First-principles data

We ran ωB97M-V//ωB97X-D3(BJ) on the gas-phase dissociative ionization e⁻ + SnH3Et → SnH2Et⁺ + H + 2 e⁻ (remark: not checked against measurements) and found that its thermodynamic threshold (T = 0 K) is 10.18 eV.

When the F⁺ + Os + 2e⁻ channel in the electron ionization of gas-phase OsF is calculated with ωB97M-V//ωB97X-D3(BJ) (remark: not checked against measurements; includes a large, rough spin-orbit shift), the thermodynamic threshold (T = 0 K) is 21.79 eV.

When the gas-phase ion-pair formation e⁻ + ZrCpF → ZrCp⁺ + F⁻ + e⁻ is calculated with CCSD(T)//ωB97X-D3(BJ) (remark: not checked against measurements), the thermodynamic threshold (T = 0 K) is 9.10 eV.

When I-atom loss on electron ionization of gaseous TaOI (products: TaO⁺ + I + 2 e⁻) is calculated with ωB97M-V//ωB97X-D3(BJ) (remark: not checked against measurements; includes a large, rough spin-orbit shift; a ground state's spin is unsure), the thermodynamic threshold (T = 0 K) is 10.81 eV.

When the gas-phase dissociative ionization e⁻ + MnMe(CO)3 → MnMe(CO)2 + CO⁺ + 2 e⁻ is calculated with r2SCAN-D4//ωB97X-D3(BJ) (remark: not checked against measurements; a ground state's spin is unsure), the thermodynamic threshold (T = 0 K) is 15.53 eV.

When the dissociation of an isolated YCl3(CO) molecule into YCl2(CO) and Cl⁻ upon capture of a free electron is calculated with r2SCAN-D4//ωB97X-D3(BJ) (remark: not checked against measurements), the thermodynamic threshold (T = 0 K) is 1.28 eV.

We ran PBE0-D3(BJ)//ωB97X-D3(BJ) on the gas-phase dissociative ionization e⁻ + Se(iPr)2 → Se(iPr) + iPr⁺ + 2 e⁻ (remark: not checked against measurements) and found that its thermodynamic threshold (T = 0 K) is 9.83 eV.

We ran PBE0-D3(BJ)//ωB97X-D3(BJ) on the gas-phase dissociative electron attachment e⁻ + Hf(NH2)3(NMe2) → Hf(NH2)3 + NMe2⁻ (remark: not checked against measurements) and found that its thermodynamic threshold (T = 0 K) is 3.47 eV.

We ran PBE0-D3(BJ)//ωB97X-D3(BJ) on the dipolar dissociation (DD) channel e⁻ + BBr2I → I⁻ + [BBr2]⁺ + e⁻ (gas phase) (remark: not checked against measurements) and found that its thermodynamic threshold (T = 0 K) is 7.63 eV.

When the gas-phase dissociative ionization e⁻ + GeH2(py) → GeH(py)⁺ + H + 2 e⁻ (py: pyridine) is calculated with CCSD(T)//ωB97X-D3(BJ) (remark: not checked against measurements), the thermodynamic threshold (T = 0 K) is 8.76 eV.

When the gas-phase dissociative electron attachment e⁻ + Zr(iPr)Cl3 → Zr(iPr)Cl2 + Cl⁻ is calculated with PBE0-D3(BJ)//ωB97X-D3(BJ) (remark: not checked against measurements), the thermodynamic threshold (T = 0 K) is 1.50 eV.

When the gas-phase dissociative electron attachment e⁻ + MeOH → CH2OH⁻ + H (parent molecule: methanol) is calculated with B2GP-PLYP-D3(BJ)//ωB97X-D3(BJ) (remark: not checked against measurements), the thermodynamic threshold (T = 0 K) is 4.30 eV.

When the gas-phase dissociative ionization e⁻ + ZnEt(OtBu) → Zn(OtBu) + C2H5⁺ + 2 e⁻ is calculated with B2GP-PLYP-D3(BJ)//ωB97X-D3(BJ) (remark: not checked against measurements), the thermodynamic threshold (T = 0 K) is 11.00 eV.

When the dissociative (e,2e) reaction of gas-phase SnH2Br2 leading to neutral SnHBr2 and the H⁺ ion is calculated with r2SCAN-D4//ωB97X-D3(BJ) (remark: not checked against measurements), the thermodynamic threshold (T = 0 K) is 16.43 eV.

We ran PBE0-D3(BJ)//ωB97X-D3(BJ) on the dissociation of an isolated MoF2Cl3 molecule into MoFCl3 and F⁻ upon capture of a free electron (remark: not checked against measurements) and found that its thermodynamic threshold (T = 0 K) is 0.21 eV.

When the gas-phase dissociative ionization e⁻ + AlH2(NEtMe2) → AlH2⁺ + NEtMe2 + 2 e⁻ is calculated with PBE0-D3(BJ)//ωB97X-D3(BJ) (remark: not checked against measurements), the thermodynamic threshold (T = 0 K) is 8.41 eV.